rev-vdW-DF2 gives the band of the Si-H stretch of SiH bonded to three Si (one mode per cell) at the reacting site after the step GeH4(g) → GeH3* + H* (at the two atoms of one dimer (bare Si and bare Si)) on clean Si(001)-2×1 (2.4 nm² cell) (remark: not checked against measurements; the product may have lower forms) an IR band intensity per simulation cell (electric field along the surface normal) of 15 km/mol.